Computed values

SnSSe, sheet, bilayer, 180° twist, Se on top of Sn by HSEsol (remark: doubtful) -> ionization energy 6.9 eV
WTe2, sheet, two layers, parallel, Te over Te by TPSS -> ionization energy 4.7 eV
MoTe₂ (molybdenum ditelluride), sheet, bilayer, 180° twist, Te on top of Mo by optB88-vdW -> ionization energy 5.1 eV
InGaTe₂, sheet by PBE0+D3(BJ)-ATM (remark: doubtful) -> ionization energy 6.1 eV
MoSe₂ (molybdenum diselenide), sheet, bilayer, parallel stacking, Se over Se by r2SCAN+rVV10 -> ionization energy 5.5 eV
PtS₂ (platinum disulfide), sheet by rev-vdW-DF2 -> ionization energy 6.4 eV
WSSe, sheet, bilayer, 0° twist, Se atop S by HSE06@PBE (remark: doubtful) -> ionization energy 6.0 eV
WS₂ (tungsten disulfide), sheet, two monolayers stacked with a 180° twist, sulfur above sulfur by PBEsol0 -> ionization energy 6.3 eV